{"compound": "gas-phase dissociative ionization e⁻ + SbMe2(NEt2) → SbMe2⁺ + NEt2 + 2 e⁻", "method": "PBE0-D3(BJ)//ωB97X-D3(BJ)", "remark": "not checked against measurements", "thermochemical threshold at 0 K [eV]": 9.59}
{"compound": "near-interface Si dangling bond backed by three Si, HfO2 on Si(001)", "system": "0.6 Å into the Si from interface 1, the upper (001) face of Si against HfO2, total charge -1, reaction: Si-H + H in a bond of the channel → bare Si + H2", "method": "DFT (r2SCAN)", "remark": "one path at one site in one model; the same calculation in HSE06 missed its lab check", "energy of the initial state relative to the neutral dangling bond alone, H2 in the gas and an electron at the conduction edge of Si [eV]": 0.23, "energy of the transition state relative to the neutral dangling bond alone, H2 in the gas and an electron at the conduction edge of Si [eV]": 1.03}
{"compound": "the gas-phase protolysis Sc(OH)2Cl + H2O → Sc(OH)3 + HCl", "method": "collision-limit rate theory on PBE0-D3(BJ)//ωB97X-D3(BJ)", "remark": "the same calculation in ωB97M-V missed its lab check on rates; no saddle was found, and the real rate may be far lower; a structure keeps a stray imaginary mode", "upper bound on log10(k_∞/cm³ molecule⁻¹ s⁻¹) at 100 °C": -17.1, "upper bound on log10(k_∞/cm³ molecule⁻¹ s⁻¹) at 200 °C": -15.4, "upper bound on log10(k_∞/cm³ molecule⁻¹ s⁻¹) at 300 °C": -14.3, "upper bound on log10(k_∞/cm³ molecule⁻¹ s⁻¹) at 400 °C": -13.6}
{"compound": "ZrO2, tetragonal, S.G. P42/nmc, cation sites 3.12% Ba and 3.12% Mo", "system": "unstressed, disorder represented by a single Zr30BaMoO64 quasirandom cell", "method": "hybrid DFT (HSE06)", "remark": "not checked against measurements", "computed energy gap (counting any defect levels) [eV]": 3.88}
{"compound": "gaseous GaBr", "system": "name: gallium monobromide", "method": "binary-encounter-Bethe (BEB) theory on Hartree-Fock orbitals with an ωB97M-V threshold", "remark": "this method missed its lab check", "maximum of the total ionization cross section σ_ion(E) for electron collisions [Å²]": 7.54}
{"compound": "a-Ga-Zn-O (cation ratio Ga:Zn = 1:2)", "system": "O atom (bonded to 2 Ga and 2 Zn at 1.84 to 2.37 Å), undefected host, quenched structure no. 5", "method": "DFT (r2SCAN)", "remark": "such values missed their lab check; a learned potential made the glass", "¹⁷O quadrupole coupling constant (C_Q) [MHz]": 3.66, "asymmetry parameter η of the electric field gradient tensor": 0.31}
{"compound": "surface dissociation step CH3CNCH3* + * → CH3CNCH2* + H* on Co/Si-terminated CoSi2(110)", "method": "r²SCAN+rVV10//rev-vdW-DF2", "remark": "not checked against measurements", "energy change of the surface reaction, each species adsorbed on its own [eV]": 0.26}
{"compound": "Ga adatom on suspended single-layer 1H-MoS2 with a single Re_Mo substitution", "system": "at the top of the penetration barrier", "method": "r²SCAN+rVV10", "atom-to-midplane distance of the sheet [Å]": 0.79, "Bader charge on the Ga atom [e]": 0.86, "Hirshfeld magnetic moment of Ga [μ_B]": 0.00, "N↑ − N↓ [μ_B]": 0.0, "minimum Ga–S distance [Å]": 2.12, "minimum Ga–Re distance [Å]": 2.32}